Simulation summary

When TaVCoB5 [Cmcm] is calculated with r²SCAN, the density is 8.60 g/cm³, the energy above competing phases is 31 meV/atom, the cohesive energy is 6.66 eV/atom and the states at Fermi level is 0.33 per eV per atom.
When F6 K1 Na1 Ni2 [R32] is calculated with r2SCAN+rVV10, the density is 4.04 g/cm³, the energy above competing phases is 29 meV/atom and the cohesive energy is 4.33 eV/atom.
When Ba1 Li1 Sb1 [P63/mmc] is calculated with r2SCAN+rVV10, the density is 4.66 g/cm³, the energy above competing phases is -70 meV/atom and the cohesive energy is 3.36 eV/atom.
We ran r2SCAN+U on Co3 F8 [P2] and found that its density is 4.06 g/cm³ and its energy above competing phases is 45 meV/atom.
We ran r2SCAN+rVV10 on FrFeSe2 [C2/c] and found that its density is 5.48 g/cm³ and its energy above competing phases is -68 meV/atom.
We ran r²SCAN on Eu1 P2 Zn2 [P-3m1] and found that its density is 5.82 g/cm³, its energy above competing phases is -90 meV/atom, its cohesive energy is 3.24 eV/atom and its states at Fermi level is 0.13 per eV per atom.
In experiments on O3 U1 (α, hexagonal, P-3m1), the density is 7.3 g/cm³. We ran r²SCAN on O3 U1 [I4/mcm] and found that its density is 6.50 g/cm³ and its cohesive energy is 6.74 eV/atom.
When As1 Lu1 O4 [I41/a] is calculated with r²SCAN, the density is 7.76 g/cm³, the energy above competing phases is 8 meV/atom and the cohesive energy is 5.67 eV/atom.
As measured, MgH2 (P42/mnm) has a cohesive energy of 658.3 kJ/mol, or 2.274 eV per atom (298 K). As measured, MgH2 (tetragonal, P42/mnm) has a density of 1.45 g/cm³ (298 K). When fluorite-type MgH2 is calculated with r²SCAN, the density is 1.65 g/cm³, the cohesive energy is 2.28 eV/atom and the states at Fermi level is 0.058 per eV per atom.
We ran PBE on Fe2 Si2 Th1 [I4/mmm] and found that its density is 8.45 g/cm³, its energy above competing phases is -86 meV/atom, its cohesive energy is 5.75 eV/atom and its states at Fermi level is 0.70 per eV per atom.
We ran r²SCAN on Cu1 Na1 S2 Zn1 [P2/m] and found that its density is 4.04 g/cm³ and its cohesive energy is 3.33 eV/atom.
We ran r²SCAN on Sb1 Ti1 V1 [P4/nmm] and found that its density is 6.85 g/cm³, its energy above competing phases is 40 meV/atom, its cohesive energy is 4.36 eV/atom and its states at Fermi level is 0.56 per eV per atom.